Computed values

Crystal	Space group	Method	Birefringence magnitude	n	expt.
AgAuI2	C2/c	HSEsol, of the electrons alone, at long wavelengths	0.384	2.307	-
BiAl2S4	P4/nnc	r2SCAN, of the electrons alone, at long wavelengths	0.131	2.391	-
H-type lanthanum pyrosilicate	-	r2SCAN0, of the electrons alone, at long wavelengths	0.035	1.785	La2Si2O7 (phase not stated): refractive index 1.762 (at 589 nm, greatest principal value)
Ca2AlVO6	P21/c	r2SCAN+U, of the electrons alone, at long wavelengths	0.017	2.361	-
CsPaI6	R-3m	r2SCAN, of the electrons alone, at long wavelengths	0.037	2.038	-
BaCuBSe3	P21	HSE06, of the electrons alone, at long wavelengths	0.394	2.291	-
RbSc2NbO6	R-3	PBE0, of the electrons alone, at long wavelengths	0.359	1.749	-
Ba6Sr4Mg2Ga2OsTa2W3O30	P3m1	r2SCAN+U, of the electrons alone, at long wavelengths	0.061	2.141	-
Ca2Zr7O16	P-1	r2SCAN, of the electrons alone, at long wavelengths	0.143	2.117	-
KN3H	P1	HSE06, of the electrons alone, at long wavelengths	0.294	1.454	-
AcGaO3	R-3c	r2SCANh, of the electrons alone, at long wavelengths	0.011	2.076	-
RbBa2GeO4F	I4/mcm	r2SCAN, of the electrons alone, at long wavelengths	0.045	1.771	-
ScGaN2	Pmc21	r2SCAN, of the electrons alone, at long wavelengths	0.036	2.437	-
Mg2Ti3O8	P1	PBE0, of the electrons alone, at long wavelengths	0.200	2.102	-
monoclinic barium carbonate	-	HSE06, of the electrons alone, at long wavelengths	0.158	1.601	BaCO3 (aragonite type, Pnma): refractive index 1.62 (average over the principal directions); BaCO3 (witherite, Pnma): size of the birefringence 0.148 (single crystal, at 589 nm)
CaAlB3O7	P3m1	r2SCAN, of the electrons alone, at long wavelengths	0.004	1.754	CaAlB3O7 (johachidolite, Cmme): refractive index 1.717 (at 589 nm, single value)
TiSnO4	Cmmm	r2SCAN, of the electrons alone, at long wavelengths	0.293	2.289	-
Cu2SiO3	Pmmn	r2SCAN+U, of the electrons alone, at long wavelengths	0.250	2.329	-
CuBe2BS4	Pmn21	r2SCAN, of the electrons alone, at long wavelengths	0.032	2.475	-
wurtzite magnesium monosulfide	P63mc	r2SCAN, of the electrons alone, at long wavelengths	0.023	1.938	MgS (B1, Fm-3m): refractive index 2.271 (at 589 nm)
La2BeO4	Pnma	r2SCAN, of the electrons alone, at long wavelengths	0.012	1.933	-
NaIO3	R3c	r2SCAN, of the electrons alone, at long wavelengths	0.089	1.833	NaIO3 (orthorhombic, Pnma): refractive index 1.58 (at 589 nm, least principal value)
lithium fluoride	P63/mmc	r2SCAN, of the electrons alone, at long wavelengths	0.004	1.365	LiF (cubic, Fm-3m): refractive index 1.3915 (at 589 nm, 298 K)
InGeSiP	Pmn21	r2SCAN, of the electrons alone, at long wavelengths	0.115	3.409	-